Computed values

At the DFT (PBEsol) level, the band of the C-H stretch of CH bonded to two C and Ru (the higher in wavenumber of 2 such; one mode per cell) at the reacting site after the step Ru(chd)(CO)3 → Ru(chd)(CO)2* + CO (chd = 1,3-cyclohexadiene) on (101)-oriented alpha-cristobalite SiO$_2$ with 4.9 Q3 Si-OH surface sites per nm² (computational cell 1.6 nm² in area) (remark: not checked against measurements; the product may have lower forms) shows a surface-normal component of the infrared intensity per cell of 1.2 km/mol.
According to r2SCAN meta-GGA, the point defect $\mathrm{Ag_{Si}}$ in titanium monosilicide (TiSi) (Pnma) (element-rich limits at μ$_i$ = μ$_i$(pure element) or where a vacancy formation energy reaches zero, other compounds neglected) (remark: not checked against measurements) has a solution energy of Ag under Ti-rich conditions, relative to bulk Ag of 0.97 eV and a solution energy of Ag under Si-rich conditions, relative to bulk Ag of 2.58 eV.